Calculations on a zinc antisite on the gallium site paired with silicon substituting for gallium in InGaZnO$_4$ (indium gallium zinc oxide) (P2/m, No. 10) (cation-ordered structure, total magnetic moment 1 μB for q = +1 and 0 μB for q = 0) with DFT-r2SCAN (remark: one charge would lose its carrier to a band; such energies were too low in their lab check) yield an E$_{em}$^vert (e⁻ capture, initial q = +1) of 1.47 eV and a vertical photoionization energy for hole emission from charge state +1 of 0.32 eV.
Calculations on an interstitial hydrogen atom paired with calcium substituting for hafnium in monoclinic hafnium dioxide (spin magnetic moments of 1 and 0 μB in charge states +2 and +1, respectively) with DD-r2SCAN (remark: the same atoms are lower as another defect; such values missed their lab check) yield an E$_{em}$^vert (e⁻ capture, initial q = +2) of 4.46 eV.
With DFT-HSE06, we obtain for a sulfur substitutional paired with a boron substitutional in elemental silicon-I (spin magnetic moments of 0 and 1 μB in charge states +1 and 0, respectively) (remark: such energies were too low in their lab check) an E$_{em}$^vert (e⁻ capture, initial q = +1) of 0.25 eV, a vertical optical transition energy for electron ionization at q = 0 of 0.34 eV, a classical (Franck-Condon) emission energy for radiative hole capture at charge 0 of 0.80 eV and a vertical photoionization energy for hole emission from charge state +1 of 0.89 eV.
With DFT-r2SCAN, we obtain for technetium substituting for gallium in ZB gallium(III) arsenide (spin magnetic moments of 1 and 0 μB in charge states +1 and 0, respectively) (remark: such energies were too low in their lab check) an E$_{em}$^vert (e⁻ capture, initial q = +1) of 0.85 eV and a vertical photoionization energy for hole emission from charge state +1 of 0.10 eV.